First-principles data

vertical WTe2/Mo0.75W0.25S2 heterostructure of monolayers / r2SCAN+rVV10 with HSE06 band edges (remark: this method failed a lab check: barrier for holes) / VBO (Mo0.75W0.25S2 − WTe2): -1.36 eV